Computed values

formula & space group & case & functional & remark & out-of-plane (c-axis) ρλ product [10⁻¹⁶ Ω m²] \\
\hline
Ni$_2$Ga$_2$Sn & P-3m1, #164 & - & r2SCAN meta-GGA & - & 19.95 \\
MgLa$_2$N$_2$ & I4/mmm, #139 & - & r2SCAN meta-GGA & - & 13.99 \\
TiRuCoP$_2$ & I-4m2, #119 & lattice fixed to that of ScRuCoP$_2$ & DFT (PBEsol) & - & 8.872 \\
Hf4RhPd & P4/mmm & - & r2SCAN meta-GGA & - & 14.24 \\
hexagonal magnesium diboride & - & - & DFT (PBEsol) & - & 10.35 \\
MoRu$_3$Cu$_2$ & P4/mmm, #123 & lattice fixed to that of MoPt$_3$Cu$_2$ & DFT (PBEsol) & - & 10.08 \\
Ti2CuPdGa2 & P-6m2 & - & r2SCAN meta-GGA & - & 4.458 \\
SrAuPtSi2 & I-4m2 & on the lattice of SrAuCuSi2 & r2SCAN meta-GGA & - & 13.87 \\
W$_2$Al & I4/mcm, #140 & lattice fixed to that of Nb$_2$Al & DFT (PBEsol) & - & 9.961 \\
La$_2$YGa & P4/mmm, #123 & lattice fixed to that of La$_2$YSn & r2SCAN meta-GGA & - & 19.21 \\
LaPtP & I4$_1$md, #109 & - & r2SCAN meta-GGA & doubtful: two programs disagree under PBEsol & 60.21 \\
LaZn$_3$Si & I4mm, #107 & lattice fixed to that of LaZn$_3$Al & r2SCAN meta-GGA & - & 17.83 \\
BaZnIn3 & I-4m2 & - & r2SCAN meta-GGA & - & 25.56 \\
ScHf$_3$Nb$_2$ & P-62m, #189 & - & r2SCAN meta-GGA & - & 14.25 \\
Ti3WNi2 & P4/mmm & - & r2SCAN meta-GGA & - & 13.84 \\
CaNi3Al2 & P6/mmm & - & r2SCAN meta-GGA & - & 6.594 \\